Calculated properties

Crystal, Case, Functional, Remark, Result
a free-standing (112) film of 8 cation layers cut from tetragonal (P42/nmc) HfO2, "indexed on a 3.6 × 3.6 × 5.2 Å cell, 1×2 cell, bare", r²SCAN+rVV10, not checked against measurements; it may have no barrier to the lower form; only metastable, average metal–oxygen bond distance for surface O bonded to 2 cations 1.99 Å; mean Bader charge of 2-coordinate oxygen at the surface -1.25 e; average metal–oxygen bond distance for surface O bonded to 3 cations 2.13 Å; mean Bader charge of 3-coordinate oxygen at the surface -1.31 e
"freestanding (001)-oriented ZrO2 thin film 4 cation layers thick, cut from the ferroelectric orthorhombic Pca2_1 phase", "polar axis along c, clean surfaces, labeled by the as-cut polarization", r²SCAN+rVV10, "not checked against measurements; the film left that phase as it relaxed, and what it became depends on the search", mean cation–O bond length for 2-coordinate O on the negatively polarized surface 2.04 Å; average Bader charge of O bonded to 2 cations at the negative polar face -1.28 e; mean cation–O bond length for 3-coordinate O on the negatively polarized surface 2.07 Å; average Bader charge of O bonded to 3 cations at the negative polar face -1.30 e; mean cation–O bond length for 4-coordinate O on the negatively polarized surface 2.26 Å; average Bader charge of O bonded to 4 cations at the negative polar face -1.37 e
M-phase (P21/c) Hf0.5Zr0.5O2 (010) film with 6 layers of metal ions and vacuum on both sides, "Hf and Zr occupying alternate planes, +1.5% equibiaxial strain, adsorbate-free", r²SCAN+rVV10, not checked against measurements, average metal–oxygen bond distance for surface O bonded to 2 cations 1.99 Å; mean Bader charge of 2-coordinate oxygen at the surface -1.24 e; average metal–oxygen bond distance for surface O bonded to 4 cations 2.24 Å; mean Bader charge of 4-coordinate oxygen at the surface -1.38 e